Simulation summary

Formula, Symmetry, System, Functional, Remark, Net spin on all the Hf atoms [electrons], Net spin on all the O atoms [electrons], Net spin on all the Ti atoms [electrons]
HfO2, Pca21, "Ti on Hf's site, charge -1, spin 1/2, about C1 symmetry", DD-PBE0 on HSE06 geometries, the electron may be partly the host's own, 0.02, 0.08, 0.91